DFT results

r2SCAN meta-GGA run on NaGe2N3 [#36] finished: E_form = -0.34 eV per atom
HSE06 hybrid DFT run on HfSc2O5 [#62] finished: E_form = -3.56 eV per atom
r2SCANh run on PbZn8Ge3Si4P16 [#82] finished: E_form = -0.33 eV per atom
HSE06 hybrid DFT run on BeGeN2 [#26] finished: E_form = -0.69 eV per atom